Calculated properties

hydroxylated m-HfO2(-111) with terminal and bridging OH coverages of 2.3 and 2.3 nm⁻², surface O atom (bonded to 2 Hf, and to Hf of the adsorbate; 0.7 Å below the adsorbate-free surface's top heavy atom) beside the adsorbed product of the step O-H* + O-Hf(OtBu)3* → (O)2Hf(OtBu)2* + tBuOH (earlier: Hf(OtBu)4 binds at O-H and loses OtBu as tBuOH), coverage 0.76 × 10¹⁴ cm⁻²
functional: PBEsol ΔSCF on r²SCAN+rVV10 geometries
remark: its lab check passed, but had no case like this; the product may have lower forms
BE(O 1s) relative to E_vac of the surface prior to adsorption (single-line experimental calibration): 535.27 eV
XPS chemical shift of O 1s from the substrate component: -0.08 eV

α-cristobalite SiO2(101) with 4.9 single silanols per nm², O atom (in C3H9O5Si; bonded to C and Si; accepting an H bond from O; one of 2 alike) of the adsorbed product of the step O-SiMe(OMe)2* + O3 → O-Si(OMe)2(OOOMe)* (earlier: SiMe(OMe)3 binds at O-H and loses OMe as MeOH), coverage 0.61 per nm²
functional: r²SCAN ΔSCF on r²SCAN+rVV10 geometries
remark: its lab check passed, but had no case like this; the product may have lower forms
BE(O 1s) relative to E_vac of the surface prior to adsorption (single-line experimental calibration): 538.55 eV
XPS chemical shift of O 1s from the substrate component: 0.58 eV
initial-state contribution to the O 1s core-level shift relative to the substrate peak: 0.48 eV
core-hole screening contribution to the O 1s BE shift relative to the substrate signal: 0.10 eV

OH-terminated α-Al2O3(1-102) with terminal and bridging OH densities of 4.1 and 4.1 nm⁻², respectively, surface O atom (bonded to 2 Al, and to C of the adsorbate; 1.3 Å below the adsorbate-free surface's top heavy atom) beside intact adsorbed acetic acid, coverage 0.82 × 10¹⁴ cm⁻²
functional: HSE06 ΔSCF on r²SCAN+rVV10 geometries
remark: a bond of the surface opens
BE(O 1s) relative to E_vac of the surface prior to adsorption (single-line experimental calibration): 536.72 eV
XPS chemical shift of O 1s from the substrate component: 0.96 eV

hydroxylated wurtzite ZnO(0001) surface with 5.6 OH per nm² in bridge sites, surface O atom (bonded to H and Zn, and to B of the adsorbate; donating an H bond to O; 0.6 Å above the adsorbate-free surface's top heavy atom) beside intact adsorbed BF3, coverage 0.92 × 10¹⁴ cm⁻²
functional: PBEsol ΔSCF on r²SCAN+rVV10 geometries
remark: its lab check passed, but had no case like this; the slab has an unscreened polarization field; the slab's own field lowers the top's lines by roughly 0.2 eV against the substrate's; a bond of the surface opens
BE(O 1s) relative to E_vac of the surface prior to adsorption (single-line experimental calibration): 535.02 eV
XPS chemical shift of O 1s from the substrate component: 1.50 eV